CoPTe (space group No. 31) by PBEsol => θD^el 452.7 K
barium molybdate(100) surface (space group No. 11), 13.8 Å thick by LDA (remark: doubtful: it includes the strain energy of another functional's geometry) => surface energy γ 0.4 J/m^2